DFT-r2SCAN predicts that the (100) face of Sc3BO6 in Pnma has a surface energy of 1.49 J/m2.
DFT-r2SCAN gives the (30-32) face of LuPtSn in P-62m a surface energy of 1.21 J/m2.
DFT-r2SCAN gives the (10-12) surface of AlZr3N2 in P63/mmc a surface energy of 1.87 J/m2.
DFT-r2SCAN gives the (10-12) surface of Ta2Ni3Ga in P63/mmc a surface energy of 2.56 J/m2.
DFT-r2SCAN predicts that the (401) face of thallium antimonide in C2/m has a surface energy of 0.20 J/m2.
DFT-r2SCAN predicts that the (100) surface of MgIn2S4 in Fd-3m (remark: may be polar) has a surface energy of 0.76 J/m2.
r²SCAN+rVV10 gives the (010) face of Ag2CdSiTeS3 in Cm a surface energy of 0.55 J/m2.
DFT-r2SCAN predicts that the (10-11) face of AlZr4N3 in P63/mmc has a surface energy of 2.00 J/m2.
DFT-r2SCAN gives the (101) surface of CaCu6In6 in Immm a surface energy of 0.91 J/m2.
DFT-r2SCAN gives the (10-2) face of Mg4ZnSe5 in P21 a surface energy of 0.48 J/m2.
DFT-r2SCAN predicts that the (10-1) face of Sc4Pt2In5 in P2/m has a surface energy of 1.08 J/m2.
DFT-r2SCAN gives the (10-11) face of NiAs-type manganese monoantimonide a surface energy of 0.79 J/m2.
DFT-r2SCAN predicts that the (010) face of SrLaZnRuO6 in Pc has a surface energy of 1.23 J/m2.
DFT-r2SCAN gives the (110) face of Cu2ZnGeTe4 in Pmn21 a surface energy of 0.24 J/m2.
r²SCAN+rVV10 predicts that the (100) face of orthorhombic germanium(II) sulfide in Pnma has a surface energy of 0.25 J/m2.
DFT-r2SCAN gives the (210) face of E-phase TiNiSi (treated as non-magnetic) a surface energy of 2.25 J/m2.